LAK predicts that layered Cs3Sb2I9 (structure relaxed with r2SCAN+rVV10) has a calculated smallest valence-to-conduction band separation at the same k-point of 1.55 eV.

r2SCAN+rVV10 predicts that pyrite-type RhSe2 has a net magnetic moment μ of 0.00 μB per atom.